DFT results

Crystal & Space group & Case & Theory & Remark & DOS near E$_F$ (about ±0.4 eV) [states/eV per atom] \\
\hline
tetragonal GaInCa$_2$N$_2$ & P4mm & Yb$_\text{Ca}$ defect (site 1 of 2), 1 in 8 & r2SCAN+SOC & doubtful: a missing or small moment may come from starting with too little spin, or none & 0.480 \\